First-principles data

formula, symmetry, functional, remark, cell volume per atom [Å³ per atom]
CsLiCoF4, P4/mmm, PET-OMat-S (machine-learned potential), not the ground state, 17
ScZnAlO4, R3m, rigid-ion Morse (force field), -, 11